DFT results

r²SCAN predicts that P at the Σ5 (001) twist grain boundary in bcc Mo (substituting for Mo, 1.01 solute atoms per nm²) has a smallest distance between an phosphorus atom and any molybdenum atom of 2.49 angstrom, a Bader partial charge on the P solute of -1.14 e and a solute-induced expansion normal to the boundary (relative to the clean boundary) of -0.02 angstrom.